First-principles data

bare Ru(0001), reaction AlMe2(OiPr) → C5H12AlO* + H* (by C-H scission; AlMe2(OiPr) = isopropoxodimethylaluminium), 1.01 nm² cell by r²SCAN+rVV10 (remark: not checked against measurements) -> energy change of reaction from isolated reactants to adsorbed products -3.48 eV
Langmuir–Hinshelwood step SiH4* + Cl* → SiH3* + HCl* on the (110) surface of Mo precovered with 5.3 Cl per nm², 1.12 nm² surface supercell by RPBE//rev-vdW-DF2 (remark: not checked against measurements; the layer rearranges into a higher form than its reference, and a lower one may exist; it may split as it lands; an adsorbed state may be short-lived) -> reaction energy E_rxn, non-interacting separate adsorbates 1.14 eV